Calculated properties

the study of adsorption in HSE06 (starting from r²SCAN+rVV10's structures) run on wurtzite-derived Mg2SbN3 [Cmc21], (010) surface finished: HSE06 ΔE_ads(S) = -0.40 eV
the study of adsorption in HSE06 (starting from r²SCAN's structures) run on Pd4Pb [R-3m], (0001) surface finished: HSE06 ΔE_ads(S) = -0.83 eV
the study of adsorption in HSE06 (starting from r²SCAN's structures) run on L12 Cu3Al [Pm-3m], (111) surface finished: HSE06 ΔE_ads(S) = -1.15 eV